First-principles data

TASK run on O interstitial near the amorphous HfO2/amorphous InGaZn4O7 interface, depth 1.6 Å in amorphous HfO2 measured from interface 2, 1 O bonds in the +2 charge state, 1 Hf + 1 In + 2 Zn bonds in the -2 charge state (remark: one site in one model; its depth differs with its charge; the same calculation in HSE06 missed its lab check) finished: effective correlation energy U (charge +1) = 0.73 eV
PBEsol ΔSCF on HSE06 geometries run on all-amorphous SiO2-on-InGaZnO4 stack, In atom (bonded to 5 O at 2.00 to 2.47 Å and 1 S at 2.60 Å; bonded to the added S; 0.3 Å into the amorphous SiO2 from the interface) at an O vacancy with added S (charge 0; 0.7 Å into the amorphous InGaZnO4 from the interface) in a stack (remark: atoms' shifts narrowly missed their lab check; one small model of the interface) finished: core-level In 3d binding-energy shift (relative to the same atom without the defect) = -0.06 eV, initial-state part of the In 3d shift (relative to the same atom without the defect) = 0.10 eV, final-state (screening) part of the In 3d shift (relative to the same atom without the defect) = -0.16 eV
RPBE on r2SCAN geometries run on Ti2CN (I4_1/amd), substitutional Bi impurity at the N site, chemically ordered alloy (remark: not checked against measurements) finished: solution energy (against bulk Bi and N2) = 10.70 eV
r2SCAN+rVV10 run on hydroxylated α-Al2O3(0001) surface (15.3 bridging OH nm⁻²), reaction O-H* + Fe(iPr-amd)2 → O-Fe(iPr-amd)* + HiPr-amd (first ligand exchange; iPr-amd = N,N'-diisopropylacetamidinato), A = 1.37 nm² per surface cell (remark: crowded by its periodic images) finished: zero-point correction to the activation barrier (from the adsorbed state) = -0.11 eV, zero-point correction to the transition-state energy (relative to the separated reactants) = -0.12 eV